Calculated properties

r²SCAN predicts that Sr4MgTe5 in R-3m has an electron effective mass of 0.38 m_0.
r²SCAN gives SnZrSe4 in I-4 an electron effective mass of 0.66 m_0.
r2SCAN+D3(BJ) gives Cs2NaInBr2Cl4 in I4/mmm an electron effective mass of 0.43 m_0.
r²SCAN gives InGa2AlP3Sb in Cm an electron effective mass of 0.17 m_0.
DFT-LDA predicts that KMgBiCl6 in P312 has an electron effective mass of 1.42 m_0.
GGA-PBEsol predicts that KNaCa2F2Br4 in Amm2 has an electron effective mass of 0.38 m_0.
optPBE-vdW predicts that MgCdZnS3 in Imm2 has an electron effective mass of 0.19 m_0.
optB88-vdW predicts that Cs4KF5 in I4 has an electron effective mass of 0.43 m_0.